Simulation summary

GGA-PBEsol predicts that Hf2 Ir6 Pt3 Zr1 [C2/m, no. 12] ((001) plane strained biaxially by +0.75%) has a volume per atom of 15.5 Å³/atom.
r²SCAN predicts that TiMo2SiC2 [P63/mmc] has a volume per atom of 11.7 Å³/atom.